Calculated properties

[GGA-PBEsol] Si₄C₃Ge (P4̄3m), (001) biaxial strain, ε∥ = +3%, ε⊥ = 0 (remark: doubtful): phonon-limited basal-plane resistivity at room temperature = 45.15 μΩ cm, phonon-limited resistivity along the c axis at room temperature = 50.00 μΩ cm, total EPC strength λ = 0.199, electronic mean free path ℓ at room temperature = 14.61 nm
[GGA-PBEsol] TiW₂ (P3̄m1): phonon-limited basal-plane resistivity at room temperature = 13.91 μΩ cm, phonon-limited resistivity along the c axis at room temperature = 15.06 μΩ cm, total EPC strength λ = 0.456, electronic mean free path ℓ at room temperature = 5.385 nm
[r2SCAN meta-GGA] Ti₆BSi₂ (P6̄2m): phonon-limited basal-plane resistivity at room temperature = 63.76 μΩ cm, phonon-limited resistivity along the c axis at room temperature = 12.73 μΩ cm, total EPC strength λ = 0.201, electronic mean free path ℓ at room temperature = 6.670 nm
[r2SCAN meta-GGA] Ca2IrZn6 (P-3m1): phonon-limited basal-plane resistivity at room temperature = 21.70 μΩ cm, phonon-limited resistivity along the c axis at room temperature = 17.61 μΩ cm, total EPC strength λ = 0.392, electronic mean free path ℓ at room temperature = 8.214 nm
[r2SCAN meta-GGA] HfAl₂Si (I4̄m2): phonon-limited basal-plane resistivity at room temperature = 18.92 μΩ cm, phonon-limited resistivity along the c axis at room temperature = 28.77 μΩ cm, total EPC strength λ = 0.237, electronic mean free path ℓ at room temperature = 12.82 nm
[r2SCAN meta-GGA] HfZrN₂ (P4/mmm): phonon-limited basal-plane resistivity at room temperature = 15.03 μΩ cm, phonon-limited resistivity along the c axis at room temperature = 14.80 μΩ cm, total EPC strength λ = 0.888, electronic mean free path ℓ at room temperature = 4.578 nm
[r2SCAN meta-GGA] AgPd₅Al₄ (P4/mmm): phonon-limited basal-plane resistivity at room temperature = 7.265 μΩ cm, phonon-limited resistivity along the c axis at room temperature = 8.684 μΩ cm, total EPC strength λ = 0.342, electronic mean free path ℓ at room temperature = 15.61 nm
[r2SCAN meta-GGA] Nb₄B₂SnS (P6̄m2): phonon-limited basal-plane resistivity at room temperature = 19.12 μΩ cm, phonon-limited resistivity along the c axis at room temperature = 42.83 μΩ cm, total EPC strength λ = 0.409, electronic mean free path ℓ at room temperature = 6.757 nm